Calculations on a neutral Ge vacancy (6-fold site) in Ge5SiN8 (R-3m) (28-atom cell, from the pure elements) with DFT (PBE) (remark: doubtful: it includes the strain energy of another functional's geometry) yield an energy of formation of 7.00 eV.